Computed values

| Crystal | System | Functional | Remark | Result |
|---|---|---|---|---|
| Al2O3(0001) (α phase, clean surface) | surface Al atom (bonded to 3 O, and to N of the adsorbate; 0.3 Å above the adsorbate-free surface's top heavy atom) beside intact adsorbed aniline, coverage 0.73 × 10¹⁴ cm⁻² | PBEsol ΔSCF on r2SCAN+rVV10 geometries | - | aluminum 2p3/2 core-electron binding energy shift (ΔCEBE) from the same level in the substrate -0.15 eV |
| (111)-oriented CoSi2 with a bare surface ending in the atomic planes Si, Co, Si | surface Si atom (bonded to 3 Co and 3 Si, and to Cl of the adsorbate; level with the adsorbate-free surface's top heavy atom) beside reacted Si2Cl6 (split into Cl5Si2 (on Co) and Cl (on Co and Si)), coverage 0.91 × 10¹⁴ cm⁻² | r2SCAN+rVV10 | other products may be lower | d_min(Si–Co) 2.21 Å; maximum Si–Co bond length 2.33 Å; lower end of the Si–Si bond-length range 2.58 Å; largest bond length d(Si–Si) 2.61 Å; surface–adsorbate Si–Cl bond length 2.17 Å |
| column-ordered In-substituted AlN (8.33% of cations, whole columns along c) in the layered hexagonal structure with the buckling fixed at zero | fully relaxed Al44In4N48 supercell | HSE06 on r2SCAN+rVV10 geometries | this method missed its lab check | calculated energy gap (counting any defect levels) 3.99 eV |
| the gas-phase reaction Hf(OH)4 → Hf(OH)3 + OH | - | r2SCAN-D4//PBE0-D3(BJ) | not checked against measurements | BDE_298 524.1 kJ mol⁻¹ |